formula; system; functional; remark; charge state stable throughout the band gap of In₀.₅Ga₀.₅As [e]
a Ga dangling bond (backed by three As) with added H near the interface of Al2O3 on In0.5Ga0.5As(110); 1.1 Å into the In0.5Ga0.5As from interface 1, the upper (110) face of In0.5Ga0.5As against Al2O3; r2SCAN; "one site in one model; shallow levels aren't counted; a lower structure may be missing"; 0.00
an As vacancy near the interface of pseudomorphic In0.5Al0.5As on In0.5Ga0.5As(001); 9.5 Å into the In0.5Ga0.5As from interface 2, at a site bonded to 2 Ga + 2 In; HISS; "one site in one model; shallow levels aren't counted"; 1